Simulation summary

| Crystal | Space group | Functional | Remark | Energy of mixing from Zn5Se2Te3 and Hg5Se2Te3 in the Imm2 structure [meV/atom] |
|---|---|---|---|---|
| monoclinic Hg<sub>3</sub>Se<sub>2</sub>Te<sub>3</sub>Zn<sub>2</sub> | Cm, no. 8 | optB88-vdW | doubtful: it includes the strain energy of another functional's geometry | -3.120 |